Simulation summary

At the r2SCAN level, TaPtGe [Pnma, #62] shows a nearest-neighbour bond length d(Pt–Ge) of 2.42 Å and a nearest-neighbour bond length d(Ta–Ge) of 2.72 Å.
At the r²SCAN+rVV10 level, Na2AuBi [Cmcm] shows a nearest-neighbour bond length d(Au–Bi) of 2.77 Å and a nearest-neighbour bond length d(Na–Bi) of 3.17 Å.
At the r²SCAN+rVV10 level, Pb4MnS5 [I4, #79] shows a nearest-neighbour bond length d(Mn–S) of 2.53 Å and a nearest-neighbour bond length d(Pb–S) of 2.82 Å.
According to r2SCAN, Rb2PdAuO4 [Amm2, #38] has a nearest-neighbour bond length d(Pd–O) of 1.98 Å, a nearest-neighbour bond length d(Au–O) of 1.99 Å and a nearest-neighbour bond length d(Rb–O) of 2.82 Å.
At the r2SCAN level, RaBeH4 [Ama2, #40] shows a nearest-neighbour bond length d(Be–H) of 1.42 Å and a nearest-neighbour bond length d(Ra–H) of 2.64 Å.
According to r²SCAN+rVV10, Ba4Gd2Cd3S10 [Cmc2_1, #36] has a nearest-neighbour bond length d(Cd–S) of 2.43 Å, a nearest-neighbour bond length d(Gd–S) of 2.76 Å and a nearest-neighbour bond length d(Ba–S) of 3.09 Å.
At the r2SCAN level, CrPdAu6 [P4/mmm] shows a closest Au–Au contact distance of 2.88 Å, a nearest-neighbour bond length d(Cr–Au) of 2.88 Å and a nearest-neighbour bond length d(Pd–Au) of 2.88 Å.
According to r2SCAN, Pd5In6 [Immm] has a nearest-neighbour bond length d(Pd–In) of 2.77 Å.
According to r2SCAN, LiRuAs [P4/nmm] has a nearest-neighbour bond length d(Ru–As) of 2.44 Å and a nearest-neighbour bond length d(Li–As) of 2.67 Å.
According to r2SCAN, CaLa5 [P4/mmm, #123] has a closest La–La contact distance of 3.71 Å and a closest Ca–Ca contact distance of 3.78 Å.
According to r²SCAN+rVV10, C14H14Cu2I2N4 [C2/c, #15] has a nearest-neighbour bond length d(C–H) of 1.08 Å, a nearest-neighbour bond length d(C–N) of 1.30 Å, a nearest-neighbour bond length d(Cu–N) of 2.03 Å and a nearest-neighbour bond length d(Cu–I) of 2.57 Å.
At the r2SCAN level, Mg5Au2Ge [Pbam, #55] shows a nearest-neighbour bond length d(Mg–Ge) of 2.67 Å and a nearest-neighbour bond length d(Mg–Au) of 2.69 Å.
According to r2SCAN, TaNb(PO4)3 [R3c, #161] has a nearest-neighbour bond length d(P–O) of 1.51 Å, a nearest-neighbour bond length d(Ta–O) of 1.95 Å and a nearest-neighbour bond length d(Nb–O) of 2.02 Å.
At the r2SCAN level, CaRh4B [P6/mmm, #191] shows a nearest-neighbour bond length d(Rh–B) of 2.13 Å, a closest Rh–Rh contact distance of 2.66 Å and a nearest-neighbour bond length d(Ca–Rh) of 3.06 Å.
According to r²SCAN+U, double perovskite La2ZnMnO6 has a nearest-neighbour bond length d(Mn–O) of 1.90 Å, a nearest-neighbour bond length d(Zn–O) of 2.07 Å and a nearest-neighbour bond length d(La–O) of 2.41 Å.
According to r²SCAN+U+rVV10, Rb2CuVBr6 [P-3m1, #164] has a nearest-neighbour bond length d(V–Br) of 2.56 Å, a nearest-neighbour bond length d(Cu–Br) of 2.63 Å and a nearest-neighbour bond length d(Rb–Br) of 3.68 Å.